{"formula": "amorphous ternary oxide containing indium and gallium in a mole ratio of 3 to 1", "case": "Ga atom (bonded to 4 O; 3.49 Å from the defect) at an O vacancy (charge +2; the missing O was bonded to 3 In and 1 Ga; nearest metals In at 2.4 Å, In at 2.4 Å, In at 2.7 Å, Ga at 3.0 Å and Ga at 3.5 Å)", "xc": "LAK on r2SCAN geometries", "remark": "such values missed their lab check; a learned potential made the glass; includes a lasting rearrangement of the glass", "quadrupole coupling C_Q of ⁷¹Ga [MHz]": 17.1}
{"formula": "diamond cubic Si", "sg": "Fd3̄m, #227", "case": "Al_Si–Feᵢ complex, most stable geometry for each charge state", "xc": "HSE06 hybrid DFT", "transition level above the valence band top at a hydrostatic volume change of -1.5% (+1/0) [eV]": 0.158, "transition level above the valence band top at a hydrostatic volume change of +1.5% (+1/0) [eV]": 0.196, "transition level above the valence band top at -2% biaxial strain in the (001) plane in the most favourable orientation (+1/0) [eV]": 0.059, "transition level above the valence band top at +2% biaxial strain in the (001) plane in the most favourable orientation (+1/0) [eV]": 0.046, "transition level above the valence band top at -1% strain under uniaxial stress along [110] in the most favourable orientation (+1/0) [eV]": 0.104, "transition level above the valence band top at +1% strain under uniaxial stress along [110] in the most favourable orientation (+1/0) [eV]": 0.149}
{"formula": "clean (110) surface of NiAl", "case": "surface Ni atom (bonded to 6 Al and 4 Ni, and to O of the adsorbate; 0.2 Å below the adsorbate-free surface's top heavy atom) beside reacted Cr(CO)6 (split into C5CrO5 (on Al and Ni) and CO (on Ni)), surface coverage 1.08 nm⁻²", "xc": "r2SCAN on r2SCAN+rVV10 geometries", "remark": "other products may be lower", "Bader charge of Ni (ground state) [e]": -1.29, "Bader charge of Ni (with the core hole, counting its charge) [e]": -0.61}
{"formula": "Al(hfac) adsorbed on Al-terminated θ-CuAl2(001)", "case": "hfac: hexafluoroacetylacetonate", "xc": "RPBE//rev-vdW-DF2", "remark": "the same calculation in rev-vdW-DF2 missed its lab check", "formation energy (against Al(s), H2O(g), CH4(g), HF(g) and H2(g)) [eV]": 10.14}
{"formula": "free pair of neutral iron and silver atoms", "case": "lowest-lying state found, measured from the free-atom dissociation limit", "xc": "scalar-relativistic Hartree-Fock", "remark": "not checked against measurements", "interaction energy (0.7 Å apart) [eV]": 572.1, "interaction energy (0.8 Å apart) [eV]": 335.7, "interaction energy (0.9 Å apart) [eV]": 207.8, "interaction energy (1 Å apart) [eV]": 134.2, "interaction energy (1.1 Å apart) [eV]": 89.67, "interaction energy (1.2 Å apart) [eV]": 60.35}
{"formula": "Pd₂Si", "sg": "P6̄2m, #189", "xc": "PBEsol on rescaled r2SCAN geometries", "bulk density of states at the Fermi level [states/(eV atom)]": 0.198}
{"formula": "isolated neutral Al–Al diatomic system", "case": "lowest-lying state found, central collision (b = 0), energy in the centre-of-mass frame", "xc": "scalar-relativistic CCSD(T)", "remark": "not checked against measurements", "distance of closest approach (at 1000 eV) [Å]": 0.3669, "distance of closest approach (at 3000 eV) [Å]": 0.2257}
{"formula": "dissociation step *CHCHCH → *C₂H₂ + *CH on the (110) facet of CoAl terminated by both Al and Co", "xc": "rev-vdW-DF2", "remark": "this method missed its lab check", "activation barrier from the adsorbed reactant [eV]": 0.38}
{"formula": "amorphous InGaZnO4 of low density (5.24 g/cm³)", "case": "Ga atom (neighbours O at 1.84, 1.85 and 1.94 Å; H at 1.58 Å; nearest metal Ga at 3.02 Å; 1.58 Å from the defect) at an O vacancy holding one H (charge -1; as H on metal; the missing O was bonded to 2 Ga and 1 Zn; nearest metals Ga at 1.8 Å, Zn at 2.0 Å, Ga at 2.8 Å, Zn at 3.1 Å and Zn at 3.6 Å)", "xc": "HSE06 ΔSCF on r2SCAN geometries", "remark": "not checked against measurements; a learned potential made the glass; it may ionize in a larger cell; metals trap two of the electrons, and in HSE06 such forms are almost never as stable as charge +1; without the cell's charged background, about 0.2 eV higher per unit of positive charge", "core-level Ga 2p binding-energy shift (relative to its element's mean in the defect-free film) [eV]": 0.25}
{"formula": "the reactant complex of the gas-phase reaction Al(CH3CH(CH3)O)(CH3)2 + Si(NH2)4 → Al(CH3CH(CH3)O)(CH3)(NH2) + Si(CH3)(NH2)3", "case": "singlet; second reactant: a molecular model of an amino group; surface modeled: silicon nitride", "xc": "ωB97X-D3(BJ)", "Si-C distance (bond that the reaction forms) [Å]": 3.71, "Si-C Mayer bond order (bond that the reaction forms)": 0.00}
{"formula": "clean copper (111) surface", "case": "reaction [C8H20NSi]* + HfCp(NMe2)3 → NMe2* + [C8H20NSi]Hf(C5H5)(NMe2)2* (HfCp(NMe2)3 = (cyclopentadienyl)tris(dimethylamido)hafnium) at a full inhibitor layer of butyl(dimethylamino)dimethylsilane (bound by SiMe2(nBu)(NMe2) → SiC8H20N* + ½ H2; 1.3 per nm²), less one molecule per cell,, 1.48 nm² supercell, gas pressure 10 Pa", "xc": "transition-state theory on rev-vdW-DF2//r2SCAN+rVV10", "remark": "not checked against measurements; from a constrained structure, not a true saddle; the final products' energy is unknown; with estimated vibrations", "log10 of the net rate per site in s⁻¹, ignoring competing reactions (150 °C)": -22.5, "log10 of the net rate per site in s⁻¹, ignoring competing reactions (250 °C)": -18.7, "log10 of the net rate per site in s⁻¹, ignoring competing reactions (350 °C)": -16.1}
{"formula": "gaseous SbFBr2⁺", "case": "doublet, cation of: dibromofluoroantimony", "xc": "ωB97X-D3(BJ)", "Sb-F distance [Å]": 1.865, "Sb-Br distance (center to ligand) [Å]": 2.529, "Br-Sb-Br angle [degrees]": 69, "Br-Sb-F angle [degrees]": 95}
{"formula": "dissociation of adsorbed Mo(CH₃C(CH₂)(CH₃)N) into Mo* and CH₃C(CH₂)(CH₃)N* on Mo(321)", "xc": "harmonic transition-state theory on r2SCAN+rVV10//rev-vdW-DF2", "remark": "the same calculation in rev-vdW-DF2 missed its lab check on barriers; an earlier saddle may be higher", "log10 of the forward rate constant in s⁻¹ (200 °C)": 5.0, "log10 of the forward rate constant in s⁻¹ (300 °C)": 6.5, "log10 of the forward rate constant in s⁻¹ (400 °C)": 7.6, "log10 of the backward rate constant in s⁻¹ (300 °C, per site at unit coverages)": 5.4}
{"formula": "zinc-blende AlAs", "sg": "F-43m", "case": "vacancy of Al next to a vacancy of As, charge -2", "xc": "r2SCAN meta-GGA", "remark": "the vacancy's electrons may be shared out unevenly", "Bader charge of Al (mean over 3 atoms 2.9 Å from the defect's centre) [e]": 1.47, "Bader charge of As (mean over 3 atoms 2.9 Å from the defect's centre) [e]": -1.81, "Bader charge of As (mean over 6 atoms 4.1 Å from the defect's centre) [e]": -1.95, "Bader charge of Al (mean over 6 atoms 4.1 Å from the defect's centre) [e]": 1.96}
{"formula": "one W adatom on O/TiN(111) (θ_O = 1 ML, O on the sites of the next N layer)", "xc": "r2SCAN+rVV10", "remark": "this method missed its lab check on metal adatoms; an idealized termination", "adsorption energy from the free atom (negative if bound) [eV]": -3.871}
{"formula": "hydrolysis of the Si–N bond in the silicon nitride cluster model Si(NH₂)₂(OH)-N(SiH₃)₂ by water in aqueous solution", "case": "microsolvated by 3 additional waters, in pure water, associative channel", "xc": "ωB97M-V/SMD//B3LYP-D4", "remark": "this method missed its lab check", "electronic energy of the reactant complex relative to the separated reactants [kJ/mol]": -41.9, "electronic energy of the first transition state relative to the separated reactants (Si-O forms and 2 H transfers) [kJ/mol]": 5.5, "electronic energy of the intermediate relative to the separated reactants (adduct) [kJ/mol]": -61.2, "electronic energy of the second transition state relative to the separated reactants (Si-N breaks and 2 H transfers) [kJ/mol]": 1.7, "electronic energy of the product complex relative to the separated reactants [kJ/mol]": -98.6}